We ran ωB97X-D3(BJ) on gaseous Ta(NtBu)H2⁺ (singlet, cation of: (tert-butylimido)dihydridotantalum) and found that its Ta-N distance is 1.703 Å, its Ta-H distance (center to ligand) is 1.741 Å, its H-Ta-H angle is 102 degrees and its H-Ta-N angle is 96 degrees. We ran PBEsol ΔSCF on r²SCAN+rVV10 geometries on an N atom (bonded to H, N and C) of gaseous methylhydrazine (MeNHNH2) (molecule in vacuo) and found that its core-level N 1s binding energy (from the vacuum level, calibrated to one measured line) is 405.80 eV and its core-level N 1s binding-energy shift (relative to N bonded to 3 H in gaseous NH3) is 0.28 eV. When the reaction O-H* + Ru(EtCp)2 → O-Ru(EtCp)* + EtCpH (Ru(EtCp)2 = bis(ethylcyclopentadienyl)ruthenium) at a full inhibitor layer of tris(dimethylamino)(methyl)silane (bound by SiMe(NMe2)3 + H* → SiC5H15N2* + C2H7N; 0.7 per nm²) on methylated amorphous SiO₂ with 2.8 Si-CH₃/nm² and 1.4 OH/nm² (model of SiOCH) (1.45 nm² periodic slab model) is calculated with r²SCAN+rVV10 (remark: not checked against measurements; one patch of a glass that a learned potential made; the slab may have a lower form), the transition-state energy (relative to the separated reactants) is 1.76 eV, the activation barrier (from the adsorbed state) is 2.47 eV, the shift of the transition-state energy by the inhibitor (inhibited less uninhibited surface, each at its best site) is 0.57 eV, the reaction energy (from the separated reactants to the adsorbed products) is 1.00 eV and the reaction energy (from the separated reactants to the separated products) is 2.51 eV. We ran HSE06-D3(BJ)//r²SCAN+rVV10 on the etch step (*Si)GeCl3 + Cl2(g) → *SiCl + GeCl4(g) (Cl2 breaking the last Ge-Si back bond; once the site has reacted with 2 Cl2; Ge in place of the reacting Si atom) on Si(100)-(2×1):Cl with one Cl on each dimer atom (in-plane supercell area: 1.18 nm2) (remark: not checked against measurements; includes the strain of a crowded layer) and found that its reaction energy (from the separated reactants to the separated products) is -3.54 eV. When Hf₀.₇₅Zr₀.₂₅O₂, o-phase, Pbca, antipolar (fully relaxed, single Hf₂₄Zr₈O₆₄ SQS) is calculated with r²SCAN+rVV10, the mean Bader charge of Hf is 2.73 e, the mean Bader charge of Zr is 2.69 e and the mean Bader charge of O is -1.36 e. We ran RPBE on a single Mo adatom on the Ru(0001) surface alloy with 25 at.% Al in the outermost layer (remark: the same calculation in r2SCAN+rVV10 missed its lab check on metal adatoms; the added element's arrangement is assumed) and found that its adsorption energy from the free atom (negative if bound) is -4.806 eV. We ran r²SCAN+rVV10 on lithium- and aluminum-codoped wurtzite ZnO, with 25% and 25% of cation sites occupied, respectively (fully relaxed, single Zn₂₄Li₁₂Al₁₂O₄₈ SQS) and found that its mean Born effective charge of O (perpendicular to c) is -1.90 e and its mean Born effective charge of O (along c) is -1.97 e. We ran RPBE ΔSCF on r²SCAN+rVV10 geometries on an I atom (in HfI3; bonded to Hf, and to Ir of the surface; one of 2 alike) of reacted HfI4 (split into HfI3 (on Ir and O) and I (on Ir)) on Ir(111), with a quarter layer of O in fcc hollows (2×2) (coverage 0.98 per nm²) (remark: its lab check passed, but had no case like this; other products may be lower) and found that its core-level I 3d5/2 binding energy (from the Fermi level, calibrated to one measured line) is 619.14 eV. We ran r²SCAN+rVV10 on F₂ on clean Ge(100)-p(2×2) with buckled dimers (coverage 0.78 per nm², reacted: split into 2 × F (on Ge), 1 F-F bond opened) and found that its shortest bond from adsorbate F to surface Ge is 1.75 Å. We ran optB88-vdW//rev-vdW-DF2 on the reaction SiH2SiH2* → 2 SiH2* on Ni-terminated δ-Ni2Si(100) (axes b < a < c) (remark: the same calculation in rev-vdW-DF2 missed its lab check) and found that its activation barrier from the adsorbed reactant is 0.58 eV. When Al on B's site in BN (space group F-43m) (neutral) is calculated with hybrid DFT (HSE06), the on-site force constant of Al (in any direction) is 39.3 eV/Å². When the etch step *Hf + *OH + HBr(g) → *Hf-Br + H2O(g) (HBr turning OH into H2O; once the site has reacted with 1 HBr) on clean (001)-oriented slab of monoclinic HfO₂ (in-plane supercell area: 1.06 nm2) is calculated with ωB97M-V//r²SCAN+rVV10 (remark: not checked against measurements; a higher saddle may lie on the way; a lower path may exist; the reference surface relaxed to a lower form; the saddle covers only a later part of the step; the surface is metastable, as it has a lower form), the activation barrier (from the adsorbed state) is 0.67 eV, the transition-state energy (relative to the separated reactants) is -0.03 eV and the overall barrier (largest rise from any state to a later one, desorption included) is 0.67 eV. When a free-standing (110) film of 7 cation layers cut from cubic (Fm-3m) ZrO2 (bare, held to its symmetry) is calculated with PBEsol on r²SCAN+rVV10 geometries (remark: not checked against measurements), the energy of the crystal that it was cut from relative to the bulk monoclinic (P21/c) phase is 143.3 meV per cation. When B_i in a stack of amorphous SiO₂ between Ru(0001) electrodes at 1.1 excess O per square nanometre (1.4 Å from the terminating plane of the electrode at interface 1, density per area 10.5×10¹³ cm⁻²) is calculated with DFT (PBEsol) (remark: one site in one model), the number of Bader electrons that the electrode gains from the defect is 0.53 and the Bader charge of the B atom is 0.83 e. We ran r²SCAN+rVV10//rev-vdW-DF2 on CpH adsorbed on Si-terminated ZrSi2(021) (axes c < a < b) (remark: the same calculation in rev-vdW-DF2 missed its lab check on binding energies) and found that its harmonic free energy of adsorption at 10 Pa (200 °C) is -0.34 eV, its harmonic free energy of adsorption at 10 Pa (300 °C) is -0.06 eV and its harmonic free energy of adsorption at 10 Pa (400 °C) is 0.21 eV. When one He atom in amorphous SiBCN with 8% H (modelled as Si28B24N54C8H10) (at one cell's bottleneck, in a ring of 4 Si, 3 B and 7 N atoms, centred 2.01 Å from the nearest atom of the undisturbed glass, closest contact He to N 2.16 Å) is calculated with r²SCAN+rVV10 (remark: not checked against measurements; the glass is a bond-switching model), the barrier to permeation (highest point of the easiest path through the glass, relative to the free gas) is 0.86 eV, the barrier to diffusion (highest point of the easiest path through the glass, relative to the lowest site) is 0.91 eV and the zero-point correction to the barrier to permeation is 0.07 eV. When the gas-phase reaction WOCl4(CO) → WOCl4 + CO is calculated with PBE0-D3(BJ) (remark: this method missed its lab check), the bond dissociation enthalpy at 298 K is 28.3 kJ/mol and the reaction entropy at 298 K and 1 bar is 140 J/(mol K). We ran TASK on a Ge vacancy near the interface of pseudomorphic Si₀.₇₅Ge₀.₂₅ on Si(001) (in the Si₀.₇₅Ge₀.₂₅, 7.6 Å away from interface 1, site bonded to 2 germanium and 2 silicon atoms) (remark: one site in one model; a nearby site is lower; a lower state of another sort isn't counted; the same calculation in HSE06 missed its lab check) and found that its effective correlation energy U (charge -1) is -0.01 eV. When an O atom (bonded to 3 In; 2.48 Å from the defect) at an O vacancy holding two H (charge +2; as one H on metal and a hydroxyl; the missing O was bonded to 2 In and 1 Ga; nearest metals Ga at 1.8 Å, In at 2.4 Å, Zn at 2.9 Å, In at 3.0 Å and In at 3.7 Å) in amorphous InGaZnO₄ generated with a cooling rate of 270 K/ps is calculated with DFT (r2SCAN) (remark: such values missed their lab check; a learned potential made the glass), the quadrupole coupling C_Q of ¹⁷O is 5.23 MHz and the field-gradient asymmetry η is 0.10. When the gas-phase dissociative electron attachment e⁻ + RuBr3 → RuBr2⁻ + Br is calculated with CCSD(T)//ωB97X-D3(BJ) (remark: not checked against measurements), the thermochemical threshold energy at 0 K is -0.85 eV. When the aqueous half-reaction [VOF3(H2O)2] + H⁺ + e⁻ ⇌ [VF3(OH)(H2O)2] is calculated with ωB97M-V/C-PCM//B3LYP-D4 with no outer waters (remark: the same calculation in ωB97M-V/SMD missed its lab check), the standard reduction potential vs SHE is 0.91 V. When Si in bcc Mo (at the Σ13 (431)[1̄11] STGB) (with 0.99 solute atoms per square nanometre) is calculated with DFT (r2SCAN) (remark: this method missed its lab check), the segregation energy from its most stable site in bulk Mo (negative if bound) (most stable site) is -0.77 eV. We ran PBE0-D3(BJ)//ωB97X-D3(BJ) on the gas-phase addition MoO2Br2 + SiH4 → MoO(SiH3)(OH)Br2 (remark: not checked against measurements) and found that its activation enthalpy at 298 K (from separated reactants, singlet path) is 155.3 kJ/mol. We ran CCSD(T)//ωB97X-D3(BJ) on the gas-phase dissociative ionization e⁻ + InMeEt → InMe + C2H5⁺ + 2 e⁻ (remark: not checked against measurements) and found that its thermochemical threshold energy at 0 K is 8.93 eV.